Simulation summary

ZrTa3Re4 (space group #160)
functional: DFT (r2SCAN)
bulk modulus B: 266 GPa

PdCoO2(01-12) on top of InN(11-20)
functional: r²SCAN+rVV10 with HSE06 band edges
remark: this method failed a lab check: a barrier's change between two metals on one substrate
barrier height ΦBn: -0.654 eV
barrier height ΦBp: 1.34 eV

LaGa2(0001) on top of AlN(11-20)
functional: r²SCAN+rVV10 with HSE06 band edges
remark: this method failed a lab check: a barrier's change between two metals on one substrate
barrier height ΦBn: 2.64 eV
barrier height ΦBp: 3.00 eV

La2SiO5(10-1) covered by RbBr(100)
functional: r²SCAN+rVV10
work of interfacial separation: 0.446 J/m^2
d_min (film–substrate): 2.68 Å
interface dipole Δ: -0.693 eV

Fm-3m Pt(100) on P63mc MoN(10-10)
functional: r²SCAN+rVV10
work of interfacial separation: 4.13 J/m^2
d_min (film–substrate): 1.95 Å
work function of Pt minus that of MoN: 1.40 eV

Fm-3m Cu(110) on R-3m B6O(01-12)
functional: r²SCAN+rVV10
d_min (film–substrate): 1.93 Å
interface dipole Δ: -0.288 eV

Rh2O3(100) covered by Cu3NbS4(100)
functional: r²SCAN+rVV10
work of interfacial separation: 1.68 J/m^2
d_min (film–substrate): 1.93 Å
interface dipole Δ: 0.177 eV

BeTe(001) covered by Ta
functional: r²SCAN with HSE06 band edges
remark: this method failed a lab check: a barrier's change between two contacts on one III–V crystal; this method failed a lab check: a barrier's change between two nitrides or other such compounds on Si or Ge
barrier height ΦBn: 2.22 eV
barrier height ΦBp: 0.185 eV